an O_3≡Si• defect near the SiO2/Si(001) interface (model 2) (2.6 Å into the amorphous SiO2 from interface 1, total charge 0, reaction: Si• + H2O → Si-OH + H) was studied in r²SCAN (remark: one path at one site in one model; the bonds that change differ from those named; not checked against measurements), where its energy of the transition state relative to the neutral dangling bond alone and H2O in the gas equals 0.16 eV.
Within r²SCAN, a Si₂Ge≡Ge• centre near the SiO2/relaxed Si0.75Ge0.25(001) interface (1.4 Å into the Si0.75Ge0.25 from interface 1, total charge 0, reaction: Ge• + H2O → Ge-OH + H) (remark: one path at one site in one model; the released atom ends up bonded, not free; more than one step, with one saddle converged; not checked against measurements) is found to have an energy of the transition state relative to the neutral dangling bond alone and H2O in the gas of 1.72 eV.